Simulation summary

methylated amorphous SiO2 with 2.8 Si-CH3/nm² and 1.4 OH/nm² (model of SiOCH), reaction O-H* + SiH(NMe2)3 → O-SiH(NMe2)2* + HNMe2 (SiH(NMe2)3 = tris(dimethylamino)silane) at a full inhibitor layer of (dimethylamino)trimethylsilane (bound by SiMe3(NMe2) + H* → SiC3H9* + C2H7N; 0.7 per nm²), at a gas pressure of 10 Pa, in a 1.45 nm² simulation cell / transition-state theory on rev-vdW-DF2//r²SCAN+rVV10 (remark: not checked against measurements; one patch of a glass that a learned potential made; the slab may have a lower form; with estimated vibrations) / log10 of the net rate per site in s⁻¹ at 150 °C, for this reaction in the absence of competing ones: -20.1 / log10 of the net rate per site in s⁻¹ at 250 °C, for this reaction in the absence of competing ones: -16.9 / log10 of the net rate per site in s⁻¹ at 350 °C, for this reaction in the absence of competing ones: -14.7